compound & space group & case & theory & remark & result \\
\hline
H-containing amorphous SiOCN (11 at.% H, simulated as Si$_{40}$O$_{40}$N$_{18}$C$_{10}$H$_{14}$) & - & reaction Si-O + H2S → Si-SH + H-O of one molecule with one Si-O bond, at one 1.68 Å bond picked for a low product, with the attacked Si bonded to 2 O, 1 N and 1 C, and the leaving O to 2 Si at an angle of 153° to the bond & transition-state theory on r2SCAN+rVV10 & not checked against measurements; the glass is a bond-switching model; no tunnelling or back reaction & log₁₀(k$_0$/s⁻¹) at 25 °C, with the zero-point term absorbed into the prefactor k$_0$ 11.8; log10 of the first-order rate constant in s⁻¹ at 400 °C for a molecule adjacent to the bond -4.1; log10(r/s⁻¹) for the per-bond rate r at 400 °C and an equilibrium gas pressure of 1 bar -6.3; log₁₀(k$_0$/s⁻¹) at 400 °C, with the zero-point term absorbed into the prefactor k$_0$ 11.5; log10 of the first-order rate constant in s⁻¹ at 900 °C for a molecule adjacent to the bond 2.5; log10(r/s⁻¹) for the per-bond rate r at 900 °C and an equilibrium gas pressure of 1 bar -1.3 \\
H/Si$_{0.5}$Ge$_{0.5}$(100)-(2×1) with two H per dimer, one on each atom & - & C atom (in C4H12NSi; bonded to 3 H and C; one of 2 alike) of the adsorbed product of the step Si-H* + SiH2(NEt2)2 → Si-SiH2(NEt2)* + HNEt2, coverage 0.82 per nm² & HSE06 ΔSCF on r2SCAN+rVV10 geometries & not checked against measurements; one random arrangement of the alloy; the product may have lower forms & carbon 1s binding-energy shift relative to gas-phase SiH2[N(C2H5)2]2 C bonded to 3 H and C -0.80 eV \\
cubic Sc$_2$O$_3$ & Ia$\bar{3}$ & Al at an interstitial site, in the lowest form on its migration path & DFT-PBEsol & a rival form or path lies close; not checked against measurements & ΔV$_{rel}$ (q = +3, E$_F$ = E$_V$) 16.0 Å³; relaxation volume ΔV$_{rel}$ of the +3 charge state, Fermi energy at the conduction band edge 18.9 Å³ \\
non-crystalline Ga$_2$O$_3$ & - & Ga atom (bonded to 5 O; to 4 O without the defect; 2.85 Å from the defect) at interstitial H (charge -1; as a hydroxyl; nearest metals Ga at 2.4 Å, Ga at 2.5 Å, Ga at 2.6 Å, Ga at 2.6 Å and Ga at 2.9 Å) & DFT-r2SCAN & not checked against measurements; a learned potential made the glass; metals trap two of the electrons; includes a lasting rearrangement of the glass; without the cell's charged background, about 0.2 eV higher per unit of positive charge; with the core hole its sign may differ & Ga 1s BE shift (initial state only) vs. mean Ga BE of the defect-free film -0.19 eV; defect-induced initial-state shift in the Ga 1s binding energy of the same atom -0.36 eV \\
acid hydrolysis of the Ge–Si bond in the SiGe cluster model Ge(OH)$_3$-SiH$_3$ by aqueous H$_3$O⁺ & - & 3 further explicit waters, etchant at 1 mol/L, an alternative to the lowest path found, direct path with no adduct & ωB97M-V/SMD//B3LYP-D4 & this method missed its lab check; probably too high, as the hydronium must stay beside the bond; ωB97M-V's barriers for Ge and SiGe are far above those from measured etch rates & Gibbs free energy of activation ΔG‡ at 25 °C for the greatest climb from the reactants or any previously reached minimum 232.1 kJ mol⁻¹ \\
fluorinated wurtzite ZnO(10-10), with 11.9 F per nm² & - & ligand transfer F* + Sn(CH3)4 → CH3* + SnF(CH3)3, which hands CH3 to a top Zn atom (originally bonded to 4 F and 1 O), 1.34 nm² cell & transition-state theory on rev-vdW-DF2//r2SCAN+rVV10 & r2SCAN+rVV10 missed its lab check on barriers; the surface is metastable, as it has a lower form & log10 of the rate constant (s⁻¹) from the adsorbed state at 150 °C 3.6; log10 of the rate constant (s⁻¹) from the adsorbed state at 250 °C 5.3; log10 of the rate constant (s⁻¹) from the adsorbed state at 350 °C 6.5 \\
α-cristobalite SiO$_2$ (101) with silanol number α$_{OH}$ = 4.9 nm⁻² (single silanols) & - & C atom (in C2H6AlO; bonded to 3 H and O) of the adsorbed product of the step O-AlMe2* + N2O → O-AlMe(OMe)* + N2 (earlier: AlMe3 monomer binds at O-H and loses Me as CH4), coverage 0.61 per nm² & PBEsol ΔSCF on r2SCAN+rVV10 geometries & its lab check passed, but had no case like this; the product may have lower forms & E$_B$(C 1s) (adsorbate-free surface E$_{vac}$ = 0, calibrated to one experimental line) 291.79 eV \\
W & Im$\bar{3}$m & tin atoms randomly occupying tungsten lattice sites, 6.0 per 100 lattice sites, atoms at rest, averaged over directions & LDA + Kubo-Greenwood on PBEsol geometries & spin-orbit coupling, which is left out, would probably raise it & residual resistivity ρ$_0$ 67.0 uOhm cm; specific residual resistivity of the defects ρ$_0$/c 11 μΩ cm per % of sites \\
substitutional B on the Ta site in amorphous Ta$_{50}$Si$_{20}$N$_{30}$ & - & mean over sites & RPBE on r2SCAN geometries & not checked against measurements; a learned potential made the glass; sites were chosen for an easy hop of the host's atom & vacancy exchange barrier with a neighboring Ta vacancy 1.35 eV \\
wet-chemical oxidation of the Ge-Ge bond in the germanium model cluster GeH(GeH$_3$)$_2$-GeH$_3$ by aqueous H$_2$O$_2$ containing HF & - & 3 further explicit waters, etchant at 1 mol/L, its parts already together, one-step oxidation & LC-ωPBE-D3(BJ)/SMD//B3LYP-D4 & this method missed its lab check & relative Gibbs energy of the pre-reactive complex (25 °C, separated reactants as zero) 16.6 kJ mol⁻¹; ΔG‡ relative to separated reactants for 2 Ge-O bonds forming, Ge-Ge bond breaking, O-O bond breaking and H transfer, 25 °C 185.6 kJ mol⁻¹; G$_{rel}$ of the product complex (25 °C, reference: infinitely separated reactants) -328.4 kJ mol⁻¹ \\
H/Ge(111) at a coverage of one H on every top-layer Ge atom & - & etch step (*Ge)GeBr3 + H2O(g) → *GeH + GeBr3(OH)(g) (H2O breaking the last Ge-Ge back bond), 1.25 nm² cell & transition-state theory on RPBE//r2SCAN+rVV10 & r2SCAN+rVV10 missed its lab check on barriers; a barrierless path may exist; a lower path may exist & log10(r/s⁻¹) for barrier crossing per vacant site from the gas at 1 Torr and 25 °C -29.1; log10(r/s⁻¹) for barrier crossing per vacant site from the gas at 1 Torr and 250 °C -15.6; log10(r/s⁻¹) for barrier crossing per vacant site from the gas at 1 Torr and 600 °C -8.3 \\
Si2N2O & - & recoiling N atom, sinoite structure, axes c < b < a, bonded to 3 Si, 200-atom cell at 0 K, kicked along [-0.17 1 -0.64], 54° from pointing at a bonded neighbour, on a line that passes 1.4 Å from the Si atom 1.0 Å ahead, one trajectory after a recoil of 17.2 eV & r2SCAN molecular dynamics & - & minimum O–Si distance reached in the cell 1.54 angstrom; Si–Si distance of closest approach in the simulation cell 2.46 angstrom \\
aqueous In-P scission with OH⁻ as the etching species (In(OH)$_2$(H$_2$O)-PH$_2$ cluster for InP) & - & 2 further explicit waters, etchant at 1 mol/L, hydrolysis & DLPNO-CCSD(T)/CBS//B3LYP-D4 plus ωB97M-V/SMD solvation & this method missed its lab check; includes the metal's uptake of water; the metal may hold too few waters & relative Gibbs energy of the pre-reactive complex (25 °C, separated reactants as zero) -47.8 kJ mol⁻¹; relative free energy of transition state 1 from the separated reactants, In–P dissociation, 25 °C 60.8 kJ mol⁻¹; Int free energy relative to the separate reactants at 25 °C (bond broken, no new non-water group on the metal) 46.4 kJ mol⁻¹; ΔG(separated reactants → TS2) at 25 °C (H transfer) 54.3 kJ mol⁻¹; G$_{rel}$ of the product complex (25 °C, reference: infinitely separated reactants) -16.3 kJ mol⁻¹ \\
Al(CH$_3$)$_3$ adsorbate on the NiAl(110) slab with mixed Al–Ni termination and a pre-existing adlayer of 7.5 CH$_3$ units per nm² & - & 0.94 nm² cell & r2SCAN+rVV10//rev-vdW-DF2 & the same calculation in rev-vdW-DF2 missed its lab check on clean surfaces; the layer has a lower arrangement that the search missed; it binds differently on the clean surface & change in adsorption energy relative to the clean surface (positive = weaker binding) 0.42 eV \\
amorphous Si$_{40}$C$_{44}$H$_{60}$ (SiC:H, [H] = 42 at.%) & - & reaction Si-C + CH3OH → Si-OCH3 + H-C of one molecule with one Si-C bond, at one 1.89 Å bond picked for a low product, with the attacked Si bonded to 4 C, and the leaving C to 1 H and 3 Si at angles of 84°, 113° and 116° to the bond & r2SCAN+rVV10 & barely checked against measurements; the glass is a bond-switching model; probably about 0.2 eV too low, to judge by coupled cluster on molecules & energy of the activated complex relative to the free gas and the bare glass 1.69 eV; activation energy E$_a$ from the lowest-energy pre-reaction state at the bond 1.71 eV \\
2H-WSe2 & P63/mmc & Nb on W's site next to interstitial H, 2H polytype, at the measured lattice, charge 0, atom: Se with 2 W at 2.53 Å and 1 Nb at 2.55 Å, 2.6 Å from the defect & HSE06 ΔSCF on r2SCAN geometries & such values missed their lab check, which had only other elements & ΔE$_B$(Se 3d) relative to the perfect crystal -0.25 eV \\
ZrHfO$_4$ & Pc & vacancy–H defect pair (V$_\text{O}$–H$_\text{i}$), on the O site with 1 Hf + 2 Zr neighbours at a mean 2.11 Å, net spin 0 μB at charge +1 and 1 μB at charge 0 & DFT-HSE06 & one charge is never the lowest (negative U) & (+/0) thermodynamic transition level above the valence band edge 5.00 eV; donor ionization energy (+/0) 0.62 eV \\
CH$_3$O on the Ru(10$\bar{1}$5) surface at a 2,4-dimethylpentadienyl precoverage of 1.2 nm⁻² & - & 1.69 nm² cell, dmpd: 2,4-dimethylpentadienyl & RPBE//rev-vdW-DF2 & the same calculation in rev-vdW-DF2 missed its lab check on clean surfaces; the clean surface's cell may differ in width & change in adsorption energy relative to the clean surface (positive = weaker binding) 0.18 eV \\
reaction AlCpI2* → AlCpI* + I* on Al/Cu-terminated η2-CuAl(001) (axes b < c < a) & - & - & optB88-vdW//rev-vdW-DF2 & the same calculation in rev-vdW-DF2 missed its lab check; the barrier may be too low, as DFT didn't follow the whole path & E$_{TS}$ − E(gas-phase reactant) -2.43 eV \\
substitutional Be on the Ta site in amorphous Cu$_{50}$Ta$_{50}$ & - & mean over sites & PBEsol on r2SCAN geometries & not checked against measurements; a learned potential made the glass; only 2 sites gave a value & substitution energy relative to bulk Be and bulk Ta 0.54 eV \\
c-In$_2$O$_3$ & - & Ga–vacancy defect pair (Ga$_\text{In}$–V$_\text{In}$), on the In site with 6 O neighbours at a mean 2.19 Å and the In site with 6 O neighbours at a mean 2.19 Å, net spin 1 μB at charge 0 and 0 μB at charge -1 & DFT-HSE06 & a lower electronic state was found; the host also self-traps holes; such energies were too low in their lab check & vertical emission energy for radiative hole capture at charge state -1 0.81 eV \\
cleavage of the Si–Cl bond in the Si(SiH$_3$)$_3$–Cl cluster model of halogen-etched silicon by OH⁻ in aqueous solution & - & 6 further explicit waters, etchant at 1 mol/L, direct path with no adduct & B3LYP-D4/C-PCM & this method missed its lab check; rough, as its top isn't a saddle & ΔG(lower → upper point) at T = 25 °C using the barrier-determining pair from ωB97M-V 33.8 kJ mol⁻¹ \\
β-phase Si$_3$N$_4$(0001) with NH$_2$ at 6.0 and NH at 6.0 per nm², following replacement of 6.0 NH$_2$ per nm² with Cl & - & one impact of a neutral 50 eV Ar atom, incident along the normal, on a line that passes 0.08 Å from H 0.7 Å above the top and 0.49 Å from N 0.1 Å below the top, slab at 0 K, depths below the host's highest atom, negative above it & r2SCAN molecular dynamics & one trajectory, not a mean & instantaneous projectile kinetic energy (t = 0.8 fs) 50.02 eV; instantaneous projectile kinetic energy (t = 5 fs) 49.95 eV; instantaneous projectile kinetic energy (t = 9.2 fs) 49.55 eV; instantaneous projectile kinetic energy (t = 13.4 fs) 48.24 eV; instantaneous projectile kinetic energy (t = 17.6 fs) 44.36 eV; instantaneous projectile kinetic energy (t = 22.1 fs) 32.80 eV \\
non-crystalline Ga-Zn oxide of metal composition Ga:Zn = 5:1 & - & O atom (neighbours Ga at 1.91 Å (which has 4 O), Ga at 1.93 Å (4 O), Ga at 2.00 Å (4 O); 2.1 Å from the defect) at an O vacancy (charge +2; the missing O was bonded to 3 Ga; nearest metals Ga at 1.9 Å, Ga at 2.8 Å, Ga at 2.9 Å, Ga at 3.1 Å and Ga at 3.6 Å) & LAK on r2SCAN geometries & such values missed their lab check; a learned potential made the glass; includes a lasting rearrangement of the glass & ¹⁷O quadrupolar coupling constant C_Q 7.02 MHz; electric-field-gradient (EFG) asymmetry η 0.22 \\
Ge-Si oxidation reaction of Ge(SiH$_3$)(OH)F-SiH$_3$ (a molecular model of SiGe) with aqueous peroxyacetic acid & - & 3 further explicit waters, etchant at 1 mol/L, multistep oxidation & LC-ωPBE-D3(BJ)/SMD//B3LYP-D4 & this method missed its lab check & relative Gibbs energy of the pre-reactive complex (25 °C, separated reactants as zero) 15.6 kJ mol⁻¹; free energy of activation from the separated reactants to the first transition state at 25 °C (Si–O bond formation with 3 hydrogen transfers) 70.0 kJ mol⁻¹; G(intermediate) − G(separated reactants) with the bond still intact at 25 °C 59.9 kJ mol⁻¹; Gibbs energy of the second transition state relative to the separated reactants (Ge-O forms, Ge-Si breaks, O-O breaks and 2 H transfers, 25 °C) 82.9 kJ/mol; G$_{rel}$ of the product complex (25 °C, reference: infinitely separated reactants) -444.1 kJ mol⁻¹ \\
AuAl2 & Fm-3m & K on Au's site, rich limits set by the pure elements or spontaneous vacancies, ignoring other compounds & DFT-r2SCAN & not checked against measurements & solution energy of K under Au-rich conditions, relative to bulk K 5.50 eV; solution energy of K under Al-rich conditions, relative to bulk K 4.05 eV \\
non-crystalline In-Ga oxide of metal composition In:Ga = 3:1 & - & O atom (neighbours In at 2.08 Å (which has 5 O), In at 2.12 Å (5 O), In at 2.12 Å (5 O); 2.68 Å from the defect) at an O vacancy (charge +2; the missing O was bonded to 3 In; nearest metals In at 2.4 Å, In at 2.6 Å, In at 2.8 Å, In at 2.8 Å and Ga at 2.9 Å) & LAK ΔSCF on r2SCAN geometries & not checked against measurements; a learned potential made the glass; without the cell's charged background, about 0.2 eV higher per unit of positive charge & O 1s core-level binding energy shift relative to the O average in the defect-free film 0.11 eV \\
an isolated pair of neutral Ta and Pb atoms & - & lowest electronic state found, spin-unrestricted & scalar-relativistic r2SCAN & spin-contaminated, so the true ground state's may differ & net number of unpaired spins at a separation of 1.8 Å 1; net number of unpaired spins at a separation of 2 Å 1; net number of unpaired spins at a separation of 2.2 Å 1 \\
clean Mo(110) surface & - & one impact of a neutral 25 eV Kr atom, incident along the normal, aimed at a point 0.1 Å from the highest Mo atom, on a line that passes 0.10 Å from Mo at the top and 1.47 Å from Mo 2.1 Å below the top, slab at 0 K, depths below the host's highest atom, negative above it & r2SCAN molecular dynamics & one trajectory, not a mean & nearest-neighbor distance d$_{NN}$ of the projectile at 1.3 fs 4.30 angstrom; nearest-neighbor distance d$_{NN}$ of the projectile at 9.8 fs 3.65 angstrom; nearest-neighbor distance d$_{NN}$ of the projectile at 18.4 fs 3.00 angstrom; nearest-neighbor distance d$_{NN}$ of the projectile at 27 fs 2.35 angstrom; nearest-neighbor distance d$_{NN}$ of the projectile at 36.4 fs 1.77 angstrom; nearest-neighbor distance d$_{NN}$ of the projectile at 41 fs 1.69 angstrom \\
substrate-free TiO$_2$ film (tetragonal rutile, P42/mnm) with (110) orientation and 6 layers of cations & - & 2×1 cell, bare, doped with 2 Y for Ti and 1 O vacancy per 38 Å² cell, dopants in the outermost cation layer & PBEsol on r2SCAN+rVV10 geometries & not checked against measurements; includes a lasting rearrangement of the host & solution energy (taking up bixbyite Y2O3 and giving off rutile TiO2) 0.346 eV per Y; dopant-induced shift in the vacuum-level step ΔE$_{vac}$ (dopant side minus far side) -0.57 eV \\
Ta/Ni(100), single adatom at a close-packed step & - & - & transition-state theory on r2SCAN+rVV10 with RPBE's prefactor & this method missed its lab check on barriers; the adatom is metastable, as it's lower once it enters or rearranges the surface & adatom jump rate per path on the terrace at 25 °C 8.4e-06 s⁻¹; adatom jump rate per path on the terrace at 100 °C 0.027 s⁻¹; adatom jump rate per path on the terrace at 250 °C 270 s⁻¹; adatom jump rate per path on the terrace at 400 °C 44000 s⁻¹ \\
HfI$_4$/monoclinic HfO$_2$($\bar{1}$11) adsorption system, bare surface & - & coverage 0.76 per nm², intact & r2SCAN+rVV10 & - & shortest I(adsorbate)-Hf(surface) bond length 3.03 angstrom; shortest Hf(adsorbate)-O(surface) bond length 1.98 angstrom; maximum adsorption-induced Hf–I bond length change 0.351 angstrom \\